Formula; Space group; Case; Method; Remark; Minimum principal component of the elastic dipole tensor, charge state +1, Fermi level at the valence band maximum (positive for expansion) [eV]; Middle eigenvalue of the elastic dipole tensor, charge state +1, E_F at the valence band maximum (positive for lattice expansion) [eV]; Largest principal value of the elastic dipole tensor in charge state +1 with the Fermi level at the VBM (positive for lattice expansion) [eV]
HfO2; Pca21; N on O's site next to Sc on Hf's site, in its lowest form at each charge; HSE06; "the supercell may bias an open shell's anisotropy; not checked against measurements"; 0.1; 6.6; 12.4